{"formula": "Al", "sg": "No. 225", "case": "randomly distributed substitutional Sn on Al sites, 5.8 per 100 lattice sites", "xc": "PBEsol", "typical Sn–Sn nearest-neighbor distance [Å]": 3.66, "typical shortest Sn–Al distance for each Sn atom [Å]": 2.89, "typical Al–Al nearest-neighbor distance [Å]": 2.80}